Simulation summary

compound	space group	method	result
Sr2Pd5In4	Fmmm	DFT-r2SCAN	G 25.9 GPa; Young modulus 69.9 GPa; Poisson's ratio ν 0.35; volumetric mass density 7.74 g cm⁻³; bulk modulus 73.1 GPa; elastic anisotropy index Aᵁ 0.69
tetragonal CaCu5In	I-4m2	DFT-r2SCAN	width of the hyperbolic region 0.00 eV; average interband dielectric loss factor ε″ over the 800–2500 nm band 46
orthorhombic LaYAgAu	Amm2	DFT-r2SCAN	maximum ρλ over the transport axes 19.7 ×10⁻¹⁶ Ω m²
C16H14Br2S2	P1	r2SCAN+rVV10	normalized first moment of the occupied Br 4p projected density of states about the VBM -2.75 eV
MgRhPt3	Cmcm	DFT-r2SCAN	interband part of Im ε(ω) at a photon energy of 0.5 eV 125; interband part of Im ε(ω) at a photon energy of 0.75 eV 74; interband part of Im ε(ω) at a photon energy of 1 eV 53; interband part of Im ε(ω) at a photon energy of 1.25 eV 51; interband part of Im ε(ω) at a photon energy of 1.5 eV 40; interband part of Im ε(ω) at a photon energy of 2 eV 29
monoclinic Sc6SnTe5	C2/m	r2SCAN+rVV10	cell volume per atom 25.2 Å3/atom
monoclinic C18H12N2S2	C2	r2SCAN+rVV10	electron effective mass along the b axis 2.2 mₑ; electron effective mass at 5° from c* 4.9 mₑ; electron effective mass along a direction 5° from [100] 19 mₑ
Ga4Te3	Pnnm	DFT-HSE06	computed band gap Eg 0.60 eV
Ca2LaNi6Pt3	R-3m	DFT-r2SCAN	nearest-neighbour Ni–Pt distance 2.55 angstrom; nearest-neighbour Ca–Ni distance 2.97 angstrom; nearest-neighbour La–Pt distance 2.97 angstrom
cubic NaEuCoH6	F-43m	DFT-r2SCAN	interband part of Im ε(ω) at a photon energy of 0.5 eV 9.4; interband part of Im ε(ω) at a photon energy of 0.75 eV 4.3; interband part of Im ε(ω) at a photon energy of 1 eV 2.1; interband part of Im ε(ω) at a photon energy of 1.25 eV 1.3; interband part of Im ε(ω) at a photon energy of 1.5 eV 1.1; interband part of Im ε(ω) at a photon energy of 2 eV 0.76
La8As4Se3S	R-3m	r2SCAN+rVV10	average QTAIM charge of La 1.62 e; average QTAIM charge of As -1.78 e; average QTAIM charge of Se -1.45 e; average QTAIM charge of S -1.50 e
rhombohedral RbTlAl2Cl8	R-3	r2SCAN+rVV10	effective mass of electrons 0.73 mₑ
tetragonal SrZn2Ge2	I4/mmm	DFT-r2SCAN	closest Zn–Zn contact distance 2.47 angstrom; nearest-neighbour Zn–Ge distance 2.61 angstrom; nearest-neighbour Sr–Zn distance 3.36 angstrom
tetragonal Rh2WGa	P4/mmm	DFT-r2SCAN	Fermi-level DOS projected onto Rh 4d orbitals (per eV per Rh atom) 0.31; Fermi-level DOS projected onto W 5d orbitals (per eV per W atom) 0.57; Fermi-level DOS projected onto Ga 4s orbitals (per eV per Ga atom) 0.013; Fermi-level DOS projected onto Ga 4p orbitals (per eV per Ga atom) 0.076
Ba6(Te2O6)(TeO3)2Cl4	C2/m	DFT-r2SCAN	average QTAIM atomic volume of Ba 24.9 Å^3; average QTAIM atomic volume of Te 20.9 Å^3; average QTAIM atomic volume of Cl 33.6 Å^3; average QTAIM atomic volume of O 16.0 Å^3
La2YMgTe5	Cmc21	r2SCAN+rVV10	computed band gap Eg 0.00 eV
tetragonal SrAgSeF	P4/nmm	DFT-r2SCAN	Vzz at the Se nucleus 8.84 ×10²¹ V/m²; asymmetry parameter η of the Se EFG tensor 0.00; Vzz at the F nucleus 0.151 ×10²¹ V/m²; asymmetry parameter η of the F EFG tensor 0.00
monoclinic EuGd2Te4	P2/m	r2SCAN+U	average spin moment per Eu atom including induced moments 6.96 Bohr magnetons
Ba3CuZn3	C2/m	DFT-r2SCAN	average QTAIM charge of Ba 1.03 e; average QTAIM charge of Cu -0.70 e; average QTAIM charge of Zn -0.80 e
Bi2Pd2O7	Fd-3m	DFT-r2SCAN	Eg (r2SCAN, no SOC) 0.66 eV
orthorhombic LaMn2CmO6	Pmc2_1	DFT-HSE06	largest absolute value of the integrated magnetization in a Cm atomic sphere 6.44 Bohr magnetons; max abs(m) in Mn atomic spheres 3.33 Bohr magnetons
tetragonal Cs3In2I5Br2	I4/mmm	r2SCAN+rVV10	interband part of Im ε(ω) at a photon energy of 3 eV 0.90; interband part of Im ε(ω) at a photon energy of 5 eV 2.6
trigonal Mg3Cu2	P-3m1	DFT-r2SCAN	interband part of Im ε(ω) at a photon energy of 3 eV 6.7; interband part of Im ε(ω) at a photon energy of 5 eV 2.4
orthorhombic Ag2S	Ama2	DFT-r2SCAN	nearest-neighbour Ag–S distance 2.40 angstrom